Computed values

In dangling bond (back-bonded to two As and one O) near the Al₂O₃/In-terminated InAs(001) interface, in InAs, 0.5 Å from the lower cation-terminated InAs(001)/Al₂O₃ interface (no. 2) / TASK (remark: one site in one model; shallow levels aren't counted; a nearby site is lower; a lower state of another sort isn't counted) / equilibrium defect charge state across the full band gap of InAs 1 e